First-principles data

Formula; Space group; Method; Calculated band gap [eV]
HfMnC; P-62m; PBEsol+DMFT; 0.00